The (100) surface of Lu2TlF7 (space group Cmmm) (3.4 Å film) was studied in HISS, where its calculated E_gap equals 7.35 eV.
La2STe2 (space group Cmc21) was studied in PBEsol, where its E_f equals -1.78 eV per atom.